{"compound": "Ir2Zn11", "space_group": "I-43m", "method": "PET-OMat-S (machine-learned potential)", "formation energy [eV per atom]": -0.20}
{"compound": "PtAuSn8", "space_group": "C222", "method": "optB86b-vdW", "remark": "doubtful: it includes the strain energy of another functional's geometry", "formation energy [eV per atom]": -0.22}
{"compound": "CdZnAlGa3O8", "space_group": "Cm", "method": "PBE", "formation energy [eV per atom]": -1.78}
{"compound": "TiPd2Te4Se2", "space_group": "P3m1", "method": "PBE+D3(BJ)", "formation energy [eV per atom]": -0.42}
{"compound": "ZrNbN2", "space_group": "P-6m2", "method": "PW91", "remark": "doubtful: it includes the strain energy of another functional's geometry", "formation energy [eV per atom]": -1.37}
{"compound": "Pb2SSe", "space_group": "P4/mmm", "method": "TPSS", "remark": "doubtful: it includes the strain energy of another functional's geometry", "formation energy [eV per atom]": -0.57}
{"compound": "ThCr2Si2-type SrCo2P2", "space_group": "I4/mmm", "method": "PET-OMat-S (machine-learned potential)", "formation energy [eV per atom]": -0.85}
{"compound": "Fe2SSe", "space_group": "P21/m", "method": "r²SCAN+rVV10", "remark": "doubtful: it includes the strain energy of another functional's geometry", "formation energy [eV per atom]": -0.18}
{"compound": "LuVSe4", "space_group": "I4_1/amd", "method": "SevenNet-0 (machine-learned potential)", "formation energy [eV per atom]": -0.89}
{"compound": "Nb2TiMoS8", "space_group": "Pm", "method": "PBEsol", "formation energy [eV per atom]": -0.93}
{"compound": "SiSbAsO7", "space_group": "P63", "method": "r2SCAN", "formation energy [eV per atom]": -1.69}
{"compound": "Mg2Pt3O8", "space_group": "R-3m", "method": "PBEsol", "formation energy [eV per atom]": -1.29}
{"compound": "SrSnP", "space_group": "P4/nmm", "method": "PBEsol", "formation energy [eV per atom]": -0.77}
{"compound": "NiCuAl2", "space_group": "Imm2", "method": "PBE", "remark": "doubtful: it includes the strain energy of another functional's geometry", "formation energy [eV per atom]": -0.29}
{"compound": "BiInSb2Te6", "space_group": "Cm", "method": "LDA", "remark": "doubtful: it includes the strain energy of another functional's geometry", "formation energy [eV per atom]": -0.18}
{"compound": "Mg4SeTe3", "space_group": "P3m1", "method": "PBEsol", "remark": "doubtful: it includes the strain energy of another functional's geometry", "formation energy [eV per atom]": -0.90}
{"compound": "Ba3Al3Si2Ge", "space_group": "R32", "method": "r²SCAN+rVV10", "remark": "doubtful: it includes the strain energy of another functional's geometry", "formation energy [eV per atom]": -0.51}
{"compound": "HfCoNiSi2", "space_group": "I-4m2", "method": "PBE", "remark": "doubtful: it includes the strain energy of another functional's geometry", "formation energy [eV per atom]": -0.71}
{"compound": "TiMoN2", "space_group": "P3m1", "method": "LDA", "remark": "doubtful: it includes the strain energy of another functional's geometry", "formation energy [eV per atom]": -1.39}
{"compound": "Y2Si3N4O3 melilite", "method": "MACE-MPA-0 (machine-learned potential)", "formation energy [eV per atom]": -2.19}
{"compound": "GaAlSb2", "space_group": "R3m", "method": "PBE", "remark": "doubtful: it includes the strain energy of another functional's geometry", "formation energy [eV per atom]": -0.16}
{"compound": "Ni2Al5", "space_group": "C2/m", "method": "PBEsol", "formation energy [eV per atom]": -0.33}
{"compound": "Cd3ZnSe4", "space_group": "Pc", "method": "revTPSS", "remark": "doubtful: it includes the strain energy of another functional's geometry", "formation energy [eV per atom]": -0.56}
{"compound": "Co6PdPtSi8", "space_group": "R3", "method": "r2SCAN", "remark": "doubtful: it includes the strain energy of another functional's geometry", "formation energy [eV per atom]": -0.40}
{"compound": "Sn2GeSb6S3Te9", "space_group": "Cm", "method": "LDA", "remark": "doubtful: it includes the strain energy of another functional's geometry", "formation energy [eV per atom]": -0.19}
{"compound": "InGaSe2", "space_group": "R3m", "method": "LDA", "remark": "doubtful: it includes the strain energy of another functional's geometry", "formation energy [eV per atom]": -0.48}
{"compound": "Ta3Nb2CrN6", "space_group": "P3", "method": "SevenNet-0 (machine-learned potential)", "formation energy [eV per atom]": -0.78}
{"compound": "InAl2GaO6", "space_group": "R3", "method": "MACE-MPA-0+D3(BJ) (machine-learned potential)", "formation energy [eV per atom]": -2.55}
{"compound": "PtS", "space_group": "P42/mmc", "method": "PBE", "formation energy [eV per atom]": -0.43, "measured": "formation enthalpy -0.423 eV/atom (cooperite)"}
{"compound": "AgIr3", "space_group": "Pm-3m", "method": "PBE", "formation energy [eV per atom]": 0.47}
{"compound": "Ga4PN3", "space_group": "P3m1", "method": "PET-OMAD-S (machine-learned potential)", "formation energy [eV per atom]": -0.38}
{"compound": "Al5GaN6", "space_group": "P31m", "method": "r2SCAN", "formation energy [eV per atom]": -1.47}